Calculated properties

Holes in C6H16O4SSn [P-1] was studied in r2SCAN with spin–orbit coupling (remark: The holes are so heavy that they may hop rather than move in bands, which the calculation assumes), where its thermopower S with 1e+18 carriers/cm³ at 900 K equals 768 μV K⁻¹, its thermopower S with 1e+19 carriers/cm³ at 900 K equals 569 μV K⁻¹, its thermopower S with 1e+20 carriers/cm³ at 900 K equals 371 μV K⁻¹ and its thermopower S with 1e+21 carriers/cm³ at 900 K equals 172 μV K⁻¹.
BiNiB3O7 [Aem2] was studied in r2SCAN+U, where its Bi RMS displacement per axis at 298 K equals 0.070 Å, its Ni RMS displacement per axis at 298 K equals 0.060 Å, its B RMS displacement per axis at 298 K equals 0.061 Å and its O RMS displacement per axis at 298 K equals 0.065 Å.